Calculated properties

LDA gives Ba5SeS3Te (Cm, #8) (remark: doubtful: it includes the strain energy of another functional's geometry) a mixing energy relative to Ba5Se4Te and Ba5S4Te in the I4/m structure of 2.977 meV atom⁻¹. PBEsol gives Ba5Se2S2Te (Cm, #8) a mixing energy relative to Ba5Se4Te and Ba5S4Te in the I4/m structure of 3.501 meV atom⁻¹.